DFT (PBEsol) predicts that Au4PF (space group #215) (remark: doubtful: the cell is unstable against strain in DFT) has an elastic tensor component C11 of 67.05 GPa, an elastic tensor component C12 of 69.47 GPa and an elastic tensor component C44 of -10.83 GPa.